Calculated properties

According to harmonic transition-state theory on RPBE//rev-vdW-DF2, the surface reaction CHNH_ads → HCN_ads + H_ads on C54-type TiSi2(131) terminated by both Si and Ti atoms (axis convention a < b < c) has a log10 of the forward rate constant in s⁻¹ (200 °C) of 3.7, a log10 of the forward rate constant in s⁻¹ (300 °C) of 5.4 and a log10 of the forward rate constant in s⁻¹ (400 °C) of 6.5.

According to RPBE at r2SCAN's lattice, the Cu–B complex (Cu_{i}–B_{Si}) in low quartz (SiO2) (charge +1, C1 symmetry, local vibrational mode: the 3rd highest of 3, in a phonon gap) (remark: its lab check passed, but had no case like this) has a harmonic wavenumber of 903 cm-1.

At the r2SCAN+rVV10 level, zinc blende AlN with B on 12.5% of the cation sites and Y on 12.5% of the cation sites (stress-free, one quasi-random Al36B6Y6N48 cell) shows an effective coordination number of N of 2.9 and a mean bond length of N of 1.793 Å.

According to LAK on r2SCAN geometries, an H atom (neighbours Ga at 1.69 Å (which has 3 O), In at 1.99 Å (4 O); nearest O at 2.69 and 2.77 Å) at an O vacancy holding two H (charge +2; as one H on metal and a hydroxyl; the missing O was bonded to 2 In, 1 Ga and 1 Zn; nearest metals Ga at 1.7 Å, In at 2.2 Å, Zn at 2.6 Å, In at 2.7 Å and Ga at 3.7 Å) in amorphous multicomponent oxide with In, Ga and Zn cations in a mole ratio of 1:3:2 (remark: such values missed their lab check, which had only other elements; a learned potential made the glass) has a quadrupole coupling C_Q of ²H of 0.064 MHz and a field-gradient asymmetry η of 0.30.

According to HSE06, the H–C complex (H_{i}–C_{i}) in c-Si (net spin moment: 1 μB for charge 0, 0 μB for charge -1) (remark: such barriers missed their lab check, and real ones can be far lower) has a classical capture barrier from the configuration-coordinate curves (electron capture at charge 0) of 0.02 eV, a Marcus capture barrier (electron capture at charge 0) of 0.02 eV and a Marcus capture barrier (hole capture at charge -1) of 0.93 eV.

At the r2SCAN level, an O atom (bonded to 3 In and 1 Ga; 3.49 Å from the defect) at interstitial H (charge +1; as a hydroxyl; nearest metals In at 2.4 Å, In at 2.6 Å, Ga at 2.6 Å, Ga at 2.6 Å and Zn at 2.7 Å) in amorphous In-Ga-Zn oxide (In:Ga:Zn = 3:2:1) (remark: not checked against measurements; a learned potential made the glass; without the cell's charged background, about 0.2 eV higher per unit of positive charge; with the core hole its sign may differ) shows an initial-state O 1s binding-energy shift (relative to its element's mean in the defect-free film) of 0.07 eV and an initial-state O 1s binding-energy shift (relative to the same atom without the defect) of 0.04 eV.

At the ωB97X-D3(BJ) level, gaseous RuO2Br2 (name: dibromodioxoruthenium) shows a Ru-O distance (center to ligand) of 1.640 Å, a Ru-Br distance (center to ligand) of 2.352 Å, a Br-Ru-Br angle of 91 degrees, a Br-Ru-O angle of 107 degrees and a O-Ru-O angle of 130 degrees.

According to ωB97M-V//r2SCAN+rVV10, NH3 adsorbed at the bare (010) face of β-Ga2O3 (molecularly adsorbed at 0.73 per nm²) (remark: the surface is metastable, as it has a lower form) has an adsorption energy (negative if bound) of -1.96 eV.

At the r2SCAN+rVV10//rev-vdW-DF2 level, the decomposition of adsorbed cyclo[CH2CH2CH2CH2CH2CH2] to adsorbed cyclo[CH2CH2CH2CH2CH2CH] and adsorbed H on Si-terminated tetragonal MoSi2(112) (remark: the same calculation in rev-vdW-DF2 missed its lab check) shows an activation barrier from the adsorbed reactant of 1.33 eV and an energy of the transition state relative to the gas-phase reactant of 0.87 eV.

At the r2SCAN level, a Si dangling bond (backed by two N and one O) with added F near the interface of Si4O5N2 on Si(001) (a-Si4O5N2 side of interface 1, d = 4.1 Å) (remark: one site in one model; the site was built around H, so may be tight; a lower structure may be missing; not checked against measurements) shows a passivation reaction energy (negative if exothermic) exchanging atoms with F2 molecules (Fermi level at mid-gap of Si) of -4.75 eV and a passivation reaction energy (negative if exothermic) from HF, releasing 1/2 H2 (Fermi level at mid-gap of Si) of -1.93 eV.

According to r2SCAN, an excess Cu atom in non-crystalline Ru50Ta50 (seeded in the largest open-volume sites and relaxed, site-averaged) (remark: a learned potential made the glass) has a Bader charge of Cu (at the easiest hop's saddle) of -0.45 e, a Bader volume of Cu (at the easiest hop's saddle) of 13.5 Å³, a magnetic moment of Cu (at the easiest hop's saddle) of 0.0 μB and a distance from Cu to its nearest atom (at the easiest hop's saddle) of 2.41 Å.

At the scalar-relativistic r2SCAN level, an isolated Zr⁰–Pt⁰ atom pair (best candidate found for the electronic ground state) shows a highest occupied orbital energy (0.35 Å apart) of -5.01 eV, a highest occupied orbital energy (0.4 Å apart) of -2.66 eV, a highest occupied orbital energy (0.45 Å apart) of -3.06 eV, a highest occupied orbital energy (0.5 Å apart) of -3.28 eV, a highest occupied orbital energy (0.6 Å apart) of -2.58 eV and a highest occupied orbital energy (0.7 Å apart) of -3.56 eV.

According to PBE0-D3(BJ) on r2SCAN+rVV10 geometries, the reaction Si-O + HF → Si-F + H-O of one molecule with one Si-O bond in a-Si4O5N2 (at a typical Si–O–Si linkage of 167°, breaking bond 1.61 Å, target Si bonded to 2 O and 2 N, leaving O to 2 Si) (remark: barely checked against measurements; a learned potential made the glass; other bonds change too; probably about 0.2 eV too low, to judge by coupled cluster on molecules; a higher saddle may lie on the way) has a transition-state energy (relative to the free gas and the empty glass) of 1.19 eV and an activation barrier (from the molecule's lowest state beside the bond) of 1.48 eV.

According to PBEsol, Al on Ru's site in a stack of amorphous HfO2 between Ru(0001) electrodes (electrode plane in contact with the oxide, interface 1, first shell of 1 Hf + 9 Ru, defect coverage 10.5×10¹³ cm⁻²) (remark: one site in one model) has a Bader charge of the Al atom of 1.35 e.

At the HSE06 at r2SCAN's lattice level, the F interstitial adjacent to vanadium incorporated on the Si sublattice in 4H-SiC (4H host, defect with charge +1 and Cs point-group symmetry) (remark: further local modes may be missing) shows a bond length F-C (at the defect) of 1.430 Å.

According to HSE06 on r2SCAN geometries, an O atom (bonded to 2 In and 1 Ga at 1.85 to 2.26 Å) in amorphous In-Ga-O with In:Ga = 3:1 (quenched sample no. 3, free of defects) (remark: such values missed their lab check; a learned potential made the glass) has a quadrupole coupling C_Q of ¹⁷O of -3.10 MHz.

At the ωB97M-V//r2SCAN+rVV10 level, SiMeCl3 adsorbed on hydroxylated monoclinic HfO2(-111), with 2.3 terminal OH and 2.3 bridging OH per nm² (coverage 0.76 per nm², reacted: split into SiCH3Cl2 (on Hf and O) and Cl (on Hf), 1 Si-Cl bond opened) (remark: not checked against measurements; other products may be lower) shows a reactive adsorption energy from the gas (negative if exothermic) of -2.56 eV.

At the r2SCAN+rVV10 level, TiO2 (anatase, 16 f.u.) with 1 of the Ti sites occupied by Ba and 1 of the O sites vacant (energetically preferred among sampled configurations, mechanically free, P1 structure) (remark: not checked against measurements; the anatase cell is partly reconstructed) shows a mean bond length of Ti of 1.933 Å, a shortest bond of Ti of 1.745 Å, an effective coordination number of Ti of 5.6, a largest displacement of Ti from its ideal site of 0.57 Å, a mean bond length of Ba of 2.635 Å and a shortest bond of Ba of 2.427 Å.

According to r2SCAN, a Zn atom (bonded to 4 O; 2.45 Å from the defect) at interstitial H (charge +1; as a hydroxyl; nearest metals Zn at 2.4 Å, In at 2.6 Å, Ga at 2.7 Å, In at 3.1 Å and In at 3.1 Å) in amorphous In-Ga-Zn oxide (In:Ga:Zn = 3:1:1) (remark: not checked against measurements; a learned potential made the glass; without the cell's charged background, about 0.2 eV higher per unit of positive charge; with the core hole its sign may differ) has an initial-state Zn 1s binding-energy shift (relative to its element's mean in the defect-free film) of 0.08 eV and an initial-state Zn 1s binding-energy shift (relative to the same atom without the defect) of 0.03 eV.

At the HSE06 ΔSCF on r2SCAN+rVV10 geometries level, an O atom (bonded to C and Al; one of 3 alike) of gaseous triethoxoaluminium (Al(OEt)3) (free gas-phase molecule) (remark: its lab check passed, but lacked some of these elements) shows a core-level O 1s binding energy (from the vacuum level, calibrated to one measured line) of 537.19 eV and a core-level O 1s binding-energy shift (relative to O bonded to 2 H in gaseous H2O) of -2.71 eV.

At the PBEsol + Boltzmann transport with a constant mean free path level, LaCuGe2 (Cmcm) (r2SCAN structure, axes c < a < b) (remark: not checked against measurements) shows a transverse orbital magnetoresistance Δρ/ρ (averaged over three axes, with field times mean free path at 100 T nm) of 4.6 %, a transverse orbital magnetoresistance Δρ/ρ (averaged over three axes, with field times mean free path at 1000 T nm) of 110 %, a longitudinal orbital magnetoresistance Δρ/ρ (averaged over three axes, with field times mean free path at 100 T nm) of 2.6 % and a longitudinal orbital magnetoresistance Δρ/ρ (averaged over three axes, with field times mean free path at 1000 T nm) of 42 %.

According to r2SCAN-D4//PBE0-D3(BJ), the gas-phase reaction TiCp2(NMe2)2 → TiCp2H(NMe2) + MeN=CH2 (remark: not checked against measurements) has a reaction enthalpy at 298 K of 121.9 kJ/mol.

At the ωB97M-V//ωB97X-D3(BJ) level, gaseous ZrH⁻ (anion of: zirconium monohydride) shows a ground-state spin multiplicity of 3.

At the rev-vdW-DF2 on r2SCAN+rVV10 geometries level, one Ar atom on free-standing monolayer 1H-MoS2 with one Mo vacancy (remark: r2SCAN+rVV10 missed its lab check on the few such cases measured; a lower site may be missing; partly strain, at r2SCAN+rVV10's lattice constant) shows a barrier to pass through the sheet from its physisorption well of 4.19 eV.